[harmonic transition-state theory on optB88-vdW//rev-vdW-DF2] reaction IrCp(CO)2* + O* → Ir(cyclo[CCHCHCHCH])(CO)2* + OH* on Ir(211) (remark: the same calculation in rev-vdW-DF2 missed its lab check on barriers; a pose with a barely broken bond is lower): log10 of the forward rate constant in s⁻¹ at 200 °C, per site at unit coverages = -9.2, log10 of the forward rate constant in s⁻¹ at 300 °C, per site at unit coverages = -5.3, log10 of the forward rate constant in s⁻¹ at 400 °C, per site at unit coverages = -2.6
[HISS] regular Si-O bond near the interface of HfO2/SiO2 on Si0.75Ge0.25(001) strained to Si, 0.5 Å into the amorphous SiO2 from interface 1, the upper (001) face of Si0.75Ge0.25 against SiO2, total charge 0, reaction: Si-O + HF → Si-F + H-O (remark: one path at one site in one model; may include a change elsewhere in the stack; not checked against measurements): formation energy of the initial state from the neutral site and gas-phase HF = -0.08 eV, saddle-point energy relative to the neutral site and HF at infinite separation = 0.95 eV, ΔEFS vs. neutral site + HF(g) = -0.22 eV
[optB88-vdW//PBE0-D3(BJ)] gas-phase reaction CH3CHNH → CH3CN + H2 (remark: the same calculation in ωB97M-V missed its lab check on main-group barriers): single-step activation enthalpy at 298 K = 358.6 kJ mol⁻¹
[r²SCAN+rVV10] Si(111):Cl with one Cl on every top-layer Si atom, plus 6.9 adsorbed Cl per nm², reaction 1/2 Cl2(g) → Cl(surface), lateral cell area of 1.15 nm² (remark: this method missed its lab check on metals; a rebuilt layer, which a real surface needn't reach): average reaction energy from zero to this coverage = -1.26 eV, mean differential reaction energy over the coverage step from 5.2 per nm² to this coverage = -1.59 eV
[LAK] tetragonal Au4 Lu1 [I4/m], r²SCAN geometry: Sharvin conductance per unit area through the (001) plane = 0.441 ×10¹⁵ S/m², Sharvin conductance per unit area through the (100) plane = 0.449 ×10¹⁵ S/m², Sharvin conductance per unit area through the (110) plane = 0.456 ×10¹⁵ S/m², Sharvin conductance per unit area through the (101) plane = 0.471 ×10¹⁵ S/m², Sharvin conductance per unit area through the (111) plane = 0.476 ×10¹⁵ S/m²
[HSE06 hybrid DFT] baddeleyite-type hafnium oxide, P on the O site, charge 0, spin 1/2, on the O site with 3 Hf at a mean 2.08 Å, about C1 symmetry, nucleus: P with 4 Hf at 2.42 to 2.78 Å and 3 O at 2.59 to 2.76 Å, part of the defect and with the most spin (remark: this charge is never the stable one; the isotropic part lacks core polarization): ³¹P Fermi contact hyperfine constant = 128 MHz, dipolar ³¹P hyperfine coupling T (A∥ = A_iso + 2T) = 241 MHz
[r²SCAN+rVV10] single Cu adatom on free-standing pristine graphene under 4% biaxial tensile strain (remark: not checked against measurements): out-of-plane migration barrier through the layer from the landing site = 6.72 eV
[r²SCAN+rVV10] polar o-phase (Pca21) HfO2 containing uncompensated O vacancies at a site concentration of 1.56%, (001) epilayer, biaxial strain ε∥ = 0%, cell contents Hf32O63 (remark: not checked against measurements): a-axis length = 5.230 Å, b = 5.017 Å, c = 5.035 Å
[r2SCAN meta-GGA] beta-silicon nitride [P6_3/m], nitrogen–silicon divacancy (V_N–V_Si), N site surrounded by 3 Si atoms averaging 1.74 Å away, m_tot(q = -1) = 0 μB, m_tot(q = -2) = 1 μB, q = -2 not in its ground-state configuration (remark: one charge is never the lowest (negative U)): offset ΔQ of the potential energy curve minima for charge states -1 and -2 = 4.34 amu^½ Å, peak atomic displacement for the -1/-2 charge-state pair = 0.97 Å
[PBE0-D3(BJ)/SMD//B3LYP-D4] cleavage of the Si–C bond in Si(CH2SiH3)2F-CH2SiH3 (model cluster for SiC or SiCO) by aqueous OH⁻, 3 extra explicit H2O, [etchant] = 1 M, associative pathway (remark: this method missed its lab check): reactant-complex free energy at 25 °C, referenced to the free reactants = 34.7 kJ mol⁻¹, first transition-state free energy referenced to the reactants at infinite separation (silicon–oxygen bond formation, 25 °C) = 53.9 kJ mol⁻¹, ΔG of the adduct intermediate with respect to the separate reactants at 25 °C = 23.9 kJ mol⁻¹, G(TS2) − ΣG(isolated reactants) for Si–C bond breaking with H transfer at 25 °C = 108.6 kJ mol⁻¹, ΔG(separated reactants → product complex) at 25 °C = -81.1 kJ mol⁻¹
[r2SCAN meta-GGA] alpha-Al2O3 [R-3c], F on O's site next to a vacancy of Al, in its lowest form at each charge (remark: the supercell may bias an open shell's anisotropy; not checked against measurements): biaxial strain coefficient of the formation energy, (001) plane, tensile strain positive, charge state q = 0 = -53 meV/%, strain sensitivity of the defect formation energy under [100] uniaxial tensile stress, signed minimum over orientations (q = 0) = -34 meV/%, maximum ∂E_form/∂ε over orientations, uniaxial tension along [100] with lateral relaxation, charge state 0 = -4 meV/%
[DFT-LDA] polar orthorhombic (Pca21) HfO2 with Ti on 18.8% of the cation sites, fully relaxed Hf26Ti6O64 supercell, one special quasi-random structure (remark: not checked against measurements): tr(ε∞)/3 = 5.64
[r²SCAN+rVV10] ZrO2(-111) (monoclinic phase, bare surface), ligand transfer O* + NbF5 → O-NbF4* + F*, which hands F to a top Zr atom (originally bonded to 6 O), lateral cell area of 1.33 nm²: fluorine-zirconium distance in the transition-state geometry, for the bond that forms = 1.97 Å, niobium-oxygen distance in the transition-state geometry, for the bond that forms = 1.80 Å, Nb-F separation at the saddle point (bond broken in the reaction) = 2.95 Å, lower bound for the TS imaginary mode (magnitude) = 62 cm-1
[HISS] amorphous indium gallium zinc oxide with In:Ga:Zn = 5:1:6 (remark: a learned potential made the glass; larger cells give narrower gaps): calculated electronic band gap, tail states included = 3.06 eV
[ωB97M-V/SMD//B3LYP-D4 with no outer waters] [Cd(SO4)(H2O)5](aq), octahedral, singlet, ligand bound by 1 sulfuryl O; ligand, in any protonation state: sulfate: Wiberg bond order from Cd to the ligand's sulfuryl O = 0.13, smallest Cd–O(water) Wiberg bond index (WBI) = 0.10, maximum Cd–OH₂ Wiberg bond index = 0.11
[HSE06 on r²SCAN+rVV10 geometries] ZrO2 in the monoclinic P21/c structure, Sn content 3.12% of cation sites, uncompensated oxygen-vacancy content 3.12% of oxygen sites, fully relaxed Zr31SnO62 supercell, one special quasi-random structure (remark: not checked against measurements): calculated band gap (counting any defect levels) = 2.38 eV
[r²SCAN-D4//ωB97X-D3(BJ)] gas-phase dissociation Zn(OH)(iPr-amd) → Zn(iPr-amd) + OH, iPr-amd: N,N'-diisopropylacetamidinato (remark: not checked against measurements): energy required to break the bond at T = 0 K = 4.15 eV
[r²SCAN+rVV10 with HSE06 band edges] 3R-MoS2 [R3m], In on Mo's site, in the growth that favours it most, with chemical potentials relative to the elements of -1.93 eV for In and -2.97 eV for Mo (remark: not checked against measurements): E_form at the VBM (q = +2) = 4.77 eV, E_form at the VBM (q = 0) = 4.12 eV, E_form at the VBM (q = -1) = 4.59 eV, E_form at the VBM (q = -2) = 5.53 eV, E_form at the VBM (q = -3) = 6.94 eV, defect formation enthalpy with the Fermi energy at midgap = 3.88 eV
[r²SCAN+rVV10] SiCl4 adsorbate on a hydroxylated In2O3(111) surface (bixbyite structure) with a bridging OH coverage of 3.4 per nm², associative (non-dissociative) adsorption at 0.56 nm⁻² (remark: partly dissociated, with a bond stretched by over 18%; at best metastable, as a reacted form is lower in r2SCAN+rVV10; a bond of the surface opens): substrate deformation energy E_def,sub = 2.00 eV, adsorbate distortion energy = 3.79 eV, adsorbate-surface interaction energy relative to the deformed fragments = -7.30 eV, nonlocal dispersion component of E_ads = -0.44 eV, ΔE_ZPE on adsorption = 0.02 eV, largest harmonic wavenumber of the adsorbed species = 917 cm-1
[LAK + Landauer transport] bcc Mo(110) / Zr-terminated CrB-type ZrSi(010) junction, lowest layer listed first, 12 and 6 surface cells matched, strain within 1.7%, close-packed rows parallel (remark: the same calculation in r2SCAN missed its lab check on sharp joins of pure metals; an idealized interface): ASR (area-specific resistance) = 4.15 fΩ m², electron reflection coefficient R (mean), bottom Mo side incidence = 85.7 %, mean electron reflection probability, upper ZrSi side = 45.3 %, area-normalised Landauer conductance, G/A = 0.1577 ×10¹⁵ S/m²
[r²SCAN+rVV10] clean GaAs(111)B-2×2, reaction PH3(g) → PH2* + H* (dissociative adsorption) at two atoms of one trimer (bare As and bare As), 1.66 nm² cell (remark: this method missed its lab check on barriers): activation energy with respect to the adsorbed reactant = 1.57 eV, apparent barrier referenced to separated reactants = 1.33 eV, Ea,rev = 1.35 eV, overall reaction barrier, maximum energy rise from any state to a subsequent state = 1.57 eV
[ωB97X-D3(BJ)] gaseous SiOClBr⁻, doublet, anion of: bromochlorooxosilicon: d(Si–O) = 1.542 Å, d(Si–Cl) = 2.154 Å, d(Si–Br) = 2.342 Å, ∠Br–Si–Cl = 100 °, ∠Br–Si–O = 115 °, ∠Cl–Si–O = 115 °
[r2SCAN meta-GGA] asymmetric Σ9 (771)/(-5-57) grain boundary in FCC Ag with tilt axis [1-10] (remark: a lower structure may exist): shortest silver-silver distance = 2.66 Å
[r²SCAN+rVV10//rev-vdW-DF2] SiHBr3 on the (110) surface of molybdenum (remark: the same calculation in rev-vdW-DF2 missed its lab check; some starts fell apart, so it may be short-lived): adsorption energy, with more negative values meaning stronger binding = -1.08 eV, energy of formation from HBr(g), SiH4(g) and H2(g) = -3.48 eV
[HSE06 hybrid DFT] vacant O site in a stack of non-crystalline Al2O3 between Mo(110) contacts, site in the amorphous Al2O3 film with 3 Al bonds, 8.9 Å from the electrode's outermost plane at interface 1, 8.9×10¹³ cm⁻² (remark: one site in one model; unstable Bader basins): defect-induced gain in Bader electrons of the electrode = -0.05
[r2SCAN meta-GGA] hexagonal TaN (tantalum nitride) [P-6m2], interstitial Ru atom (remark: not checked against measurements): heat of solution of Ru from bulk ruthenium = 11.56 eV
[ωB97M-V/SMD//B3LYP-D4] the aqueous cleavage of the In-O bond of In(OH)2(H2O)-OZn(OH)(H2O)2 (a cluster model of an oxide of In, Ga, Zn or Sn, such as IGZO or ITO) by HF with H3O⁺, 3 further explicit waters, etchant at 1 mol/L, its parts already together, a path on which the metal first binds the new group (remark: this method missed its lab check; includes the metal's uptake of water; the metal may hold too few waters; forms with a further bridge, which can be much lower, were left out): electronic energy of the post-reactive complex measured from the reactants at infinite separation = -166.7 kJ mol⁻¹
[r²SCAN + Boltzmann transport with a constant mean free path] Ti2AlC MAX phase [P63/mmc], r2SCAN structure (remark: not checked against measurements): orbital magnetoresistance with the field perpendicular to the current (three-axis average, field × mean free path = 100 T nm) = 1.1 %, orbital magnetoresistance with the field perpendicular to the current (three-axis average, field × mean free path = 1000 T nm) = 33 %, longitudinal orbital MR ratio [ρ(B) − ρ(0)]/ρ(0) at Bℓ = 100 T nm, three-axis mean = 0.36 %, longitudinal orbital MR ratio [ρ(B) − ρ(0)]/ρ(0) at Bℓ = 1000 T nm, three-axis mean = 6.0 %
[LAK on r²SCAN geometries] a-InGaZnO (In:Ga:Zn = 1:3:2), In atom (bonded to 5 O and 1 H; to 5 O without the defect; 1.98 Å from the defect) at an O vacancy holding one H (charge -1; as H on metal; the missing O was bonded to 2 In, 1 Ga and 1 Zn; nearest metals In at 2.0 Å, In at 2.2 Å, Ga at 2.2 Å, Zn at 2.3 Å and Ga at 3.5 Å) (remark: such values missed their lab check, which had only other elements; a learned potential made the glass; metals trap two of the electrons, and in HSE06 such forms are almost never as stable as charge +1): quadrupole coupling constant C_Q of ¹¹⁵In = 114 MHz
[r²SCAN on r²SCAN+rVV10 geometries] uncovered (111) face of copper, S atom (in C2H5S; bonded to C, and to 2 Cu of the surface) of the adsorbed product of the step EtSH → SEt* + H* (EtSH dissociates at a bond to H), surface coverage 1.14 nm⁻² (remark: the product may have lower forms): Q_Bader of S (ground state) = -0.40 e, Bader charge of S with the core hole (hole charge included) = -0.32 e, screening electrons gained by the adsorbate with the core hole (Bader count, which overstates charge transfer) = 0.70
[transition-state theory on r²SCAN+rVV10] clean (110) facet of W, reaction [C5H7O2]* + Mo(PhEt)2 → [C5H7O2]Mo(PhEt)* + PhEt (Mo(PhEt)2 = bis(ethylbenzene)molybdenum) at a full inhibitor layer of acetylacetone (enol) (bound by Hacac → C5H7O2* + ½ H2; 2.7 per nm²), A = 1.48 nm², P = 10 Pa (remark: not checked against measurements; from a constrained structure, not a true saddle; the constraint may raise the top; with estimated vibrations): log₁₀ of the Arrhenius prefactor for the surface reaction starting from the adsorbed state, in s⁻¹, at 250 °C = 11.6, base-10 logarithm of the unimolecular rate constant from the adsorbed state in s⁻¹ at 250 °C = -20.9
[r²SCAN-D4//PBE0-D3(BJ)] gas-phase reaction SnH3(hmds) → SnH2 + SiMe3(NHSiMe3), hmds: bis(trimethylsilyl)amido (remark: not checked against measurements): reaction enthalpy at 298 K = 86.7 kJ mol⁻¹